We ran HSE03 on α-BFO (+2% [0001] uniaxial strain) (remark: not the ground state) and found that its highest spin magnetic moment among all atomic sites is 4.217 μB. As measured, unstrained BiFeO3 (R3c) has an ordered moment of 3.75 μB (for Fe).